Computed values

| Formula | Case | Theory | Remark | Indium-115 quadrupolar coupling C_Q [MHz] |
|---|---|---|---|---|
| a-InGaZnO4 (low density, 5.24 g/cc) | In atom (bonded to 5 O at 2.05 to 2.35 Å), pristine, quenched model 3 | r2SCAN with semicore states | such values missed their lab check, which had only other elements; a learned potential made the glass | 121 |